First-principles data

MgBiO3 (space group #148) was studied in PBEsol (remark: doubtful), where its ⟨ε_∞⟩ equals 7.474 and its mean long-wavelength refractive index equals 2.734.
Within PBEsol, Zn2SiGeN4 (space group #7) is found to have a ⟨ε_∞⟩ of 5.557 and a mean long-wavelength refractive index of 2.357.
Li2SiF6 (space group #162) (cell parameters taken from Li2TiF6) was studied in r2SCAN, where its ⟨ε_∞⟩ equals 1.940, its mean long-wavelength refractive index equals 1.393 and its extraordinary minus ordinary refractive index equals 0.005.
InOF (space group #14) (cell parameters taken from ScOF) was studied in PBEsol (remark: doubtful), where its ⟨ε_∞⟩ equals 3.762 and its mean long-wavelength refractive index equals 1.940.